First-principles data

rSCAN gives the (010) surface of HfTiS4 in Cmmm (film 4.2 angstroms in thickness) a work function of 6.16 eV. MACE-MPA-0 (machine-learned potential) gives La2Sc8AlInN12 in C2/m an elastic Debye temperature of 620.5 K.